Ba2ZrTiO6 (#123), -3% uniaxial strain along [110], other dimensions held
functional: PBE+SOC
computed direct band gap: 2.384 eV